Simulation summary

According to DFT (r2SCAN), zinc-blende MgTe(110) surface has a r²SCAN adsorption energy E_ads of molecularly adsorbed H₂ of -0.10 eV.
At the DFT (r2SCAN) level, TiSe₂(100) surface (Fd3̄m) shows a r²SCAN adsorption energy E_ads of molecularly adsorbed H₂ of -0.11 eV.
At the DFT (r2SCAN) level, Ti₃SiN(130) surface (Cmcm) shows a r²SCAN adsorption energy E_ads of molecularly adsorbed H₂ of -0.54 eV.
According to DFT (r2SCAN), the (100) surface of antiperovskite Lu3InN (Pm-3m) has a r²SCAN adsorption energy E_ads of molecularly adsorbed H₂ of -0.23 eV.
At the DFT (r2SCAN) level, tetragonal CaTiO₃(100) surface shows a r²SCAN adsorption energy E_ads of molecularly adsorbed H₂ of -0.13 eV.
At the DFT (r2SCAN) level, the (010) surface of MgHg2Te3 (Cc) shows a r²SCAN adsorption energy E_ads of molecularly adsorbed H₂ of -0.08 eV.
At the DFT (r2SCAN) level, LuCoC₂(100) surface (Amm2) shows a r²SCAN adsorption energy E_ads of molecularly adsorbed H₂ of -0.25 eV.
According to DFT (r2SCAN), BaCa₂Au₄(112) surface (Immm) has a r²SCAN adsorption energy E_ads of molecularly adsorbed H₂ of -0.07 eV.
According to DFT (r2SCAN), Sm₃AgSiS₇(101̄0) surface (P6₃) has a r²SCAN adsorption energy E_ads of molecularly adsorbed H₂ of -0.18 eV.
At the DFT (r2SCAN) level, anti-ThCr2Si2-type Ce₂BiO₂(103) surface shows a r²SCAN adsorption energy E_ads of molecularly adsorbed H₂ of -0.16 eV.
According to DFT (r2SCAN), thortveitite-type Cd₂V₂O₇(110) surface has a r²SCAN adsorption energy E_ads of molecularly adsorbed H₂ of -0.11 eV.
At the DFT (r2SCAN) level, FeTaO₄(110) surface (I4₁md) shows a r²SCAN adsorption energy E_ads of molecularly adsorbed H₂ of -0.20 eV.
According to DFT (r2SCAN), KMgBi(100) surface (P4/nmm) has a r²SCAN adsorption energy E_ads of molecularly adsorbed H₂ of -0.07 eV.
According to DFT (r2SCAN), SrAg₈In₄(100) surface (I4/mmm) has a r²SCAN adsorption energy E_ads of molecularly adsorbed H₂ of -0.09 eV.
At the DFT (r2SCAN) level, Zr₃Co₄Ge₄(121) surface (Immm) shows a r²SCAN adsorption energy E_ads of molecularly adsorbed H₂ of -0.46 eV.
At the DFT (r2SCAN) level, 312 MAX phase Ti₃GeC₂(101̄0) surface shows a r²SCAN adsorption energy E_ads of molecularly adsorbed H₂ of -0.19 eV.